First-principles data

ordered Sn₂Se₀.₅S₂.₅ (space group Pm) by HSE => DOS within ~0.4 eV of EF 0.256 states/eV per atom
Al (space group R3̄m) by r²SCAN => DOS within ~0.4 eV of EF 0.353 states/eV per atom, max. Γ phonon freq. (computed cell) 299.5 cm⁻¹
Hf₃TaPd₂Sb₆ (space group Fmm2) by r²SCAN => DOS within ~0.4 eV of EF 0.487 states/eV per atom, max. Γ phonon freq. (computed cell) 195.2 cm⁻¹, energy relative to the composition-weighted average of Ta₂PdSb₃ and Hf₂PdSb₃ in their P4̄m2 forms 3.262 meV/atom
Mg₅ScPd₃Zn₃ (space group Imm2) by SOGGA => DOS within ~0.4 eV of EF 0.396 states/eV per atom
Ca₃YPt₄Cd₂ (space group C2) by GGA-PBEsol => DOS within ~0.4 eV of EF 0.441 states/eV per atom, isotropic shear modulus μ (Hill approximation) 32.97 GPa, E_VRH 88.08 GPa, max. Γ phonon freq. (computed cell) 227.2 cm⁻¹, energy relative to the composition-weighted average of Ca₂Pt₂Cd and Y₂Pt₂Cd in their Immm forms -1.582 meV/atom, Poisson's ratio (Hill) 0.336
NbMo₃Se₇Te (space group P3m1), at 4.5 GPa by SCAN+rVV10 => DOS within ~0.4 eV of EF 0.246 states/eV per atom
Y₆Pt₃Al₂Ga (space group C2) by MS-PBEl => DOS within ~0.4 eV of EF 0.801 states/eV per atom
La2YFe3Si6 (space group C2/m), +1.12% shear strain between [100] and [010] by r2SCAN+SOC => DOS within ~0.4 eV of EF 0.703 states/eV per atom, E(ε) − E(0) 0.432 meV/atom, shearing stress 0.719 GPa
TiMn₃Au₈ (space group Immm) by r²SCAN => DOS within ~0.4 eV of EF 0.365 states/eV per atom, spin polarization near EF 9.34 %, max. Γ phonon freq. (computed cell) 224.0 cm⁻¹, largest single-site spin moment (m_max) 4.292 Bohr magnetons, energy relative to the composition-weighted average of MnAu₂ and TiAu₂ in their I4/mmm forms 0.997 meV/atom
CaLaGa₂Si₂ (space group P3̄m1) by GGA-PBEsol => DOS within ~0.4 eV of EF 0.382 states/eV per atom, max. Γ phonon freq. (computed cell) 374.4 cm⁻¹
Cu₁₀InSn (space group C2/m), (010) biaxial strain, ε = -0.8% by HSE => DOS within ~0.4 eV of EF 0.215 states/eV per atom, E(ε) − E(0) 0.773 meV/atom, mean in-plane stress (negative in compression) -0.977 GPa
TiRh (space group Cmmm) by HSE => DOS within ~0.4 eV of EF 0.534 states/eV per atom
Sn5GeSi3C3 (space group Cm), +2% biaxial strain in the (010) plane, other dimensions held by r²SCAN => DOS within ~0.4 eV of EF 0.098 states/eV per atom, E(ε) − E(0) 10.80 meV/atom, mean in-plane stress (negative in compression) 4.002 GPa
CrNb₂CN₂ (space group Immm), (010) biaxial strain, ε = +3% by LDA => DOS within ~0.4 eV of EF 0.498 states/eV per atom, largest single-site spin moment (m_max) 2.220 Bohr magnetons
AgCuBi (space group F4̄3m) by WC => DOS within ~0.4 eV of EF 0.366 states/eV per atom
TiNb5W2Al4 (space group I4mm), +3.6% shear strain between [110] and [001] by HSE => DOS within ~0.4 eV of EF 0.523 states/eV per atom, E(ε) − E(0) 4.679 meV/atom, shearing stress 2.632 GPa
Fe₆Sn₃Si₂Ge (space group Immm) by AM05 => DOS within ~0.4 eV of EF 0.756 states/eV per atom, energy relative to the composition-weighted average of Fe₂SnGe and Fe₂SnSi in their Fm3̄m forms 4.723 meV/atom
Pb₃Si₃Ge₂ (space group Pmm2) by WC => DOS within ~0.4 eV of EF 0.220 states/eV per atom
IrPtO₄ (space group Cmmm) by r2SCAN-L (remark: doubtful: the cells may be in different spin or electronic states, so their differences needn't come from the stated change) => DOS within ~0.4 eV of EF 0.560 states/eV per atom
NbAgCo₂Ni₂ (space group Imm2) by HSE => DOS within ~0.4 eV of EF 0.374 states/eV per atom, spin polarization near EF -1.74 %, largest single-site spin moment (m_max) 2.053 Bohr magnetons
Y₄ZrSc₃P₄ (space group C2/m) by GGA-PBEsol => DOS within ~0.4 eV of EF 1.030 states/eV per atom, isotropic shear modulus μ (Hill approximation) 62.76 GPa, E_VRH 154.2 GPa, max. Γ phonon freq. (computed cell) 288.6 cm⁻¹, energy relative to the composition-weighted average of YScP and YZrP in their I4/mmm forms 2.870 meV/atom, Poisson's ratio (Hill) 0.229
YOs₂Si₂ (space group I4/mmm) by optB88-vdW => DOS within ~0.4 eV of EF 0.558 states/eV per atom
LiZrSe₂ (space group P3̄m1) by AM05+SOC => DOS within ~0.4 eV of EF 0.410 states/eV per atom
TaTiHf₄Si₄ (space group P4/m) by GGA-PBEsol => DOS within ~0.4 eV of EF 0.620 states/eV per atom, isotropic shear modulus μ (Hill approximation) 112.6 GPa, E_VRH 274.9 GPa, c11 324.9 GPa, c12 80.42 GPa, c13 109.1 GPa
Cu2Ti4SbP5 (space group Fmm2) by r2SCAN+SOC => DOS within ~0.4 eV of EF 0.524 states/eV per atom
SnC₃Si₆ (space group Cm) by LAK => DOS within ~0.4 eV of EF 0.058 states/eV per atom
Ru4NiPt3P4 (space group P-43m) by GGA-PBEsol (remark: doubtful) => DOS within ~0.4 eV of EF 0.511 states/eV per atom
HfMoSn2S8 (space group C2/m) by GGA-PBEsol => DOS within ~0.4 eV of EF 0.450 states/eV per atom
ordered Hf₀.₅Zr₀.₅VSn (space group Cmcm) by GGA-PBEsol => DOS within ~0.4 eV of EF 0.698 states/eV per atom, isotropic shear modulus μ (Hill approximation) 45.71 GPa, E_VRH 123.3 GPa, max. Γ phonon freq. (computed cell) 280.2 cm⁻¹, Poisson's ratio (Hill) 0.349, polycrystalline longitudinal sound velocity 4.697 km s⁻¹
Hf₅VPd₄ (space group Cmmm) by BLYP => DOS within ~0.4 eV of EF 0.876 states/eV per atom, spin polarization near EF -5.63 %, largest single-site spin moment (m_max) 1.624 Bohr magnetons
In₄Sn₄Bi₃Sb (space group P4̄3m) by r²SCAN (remark: doubtful) => DOS within ~0.4 eV of EF 0.452 states/eV per atom
Ti₃Mo₃C₄N₂ (space group P4mm), in the unit cell of Ti₃Ta₃C₄N₂ by HSE => DOS within ~0.4 eV of EF 0.371 states/eV per atom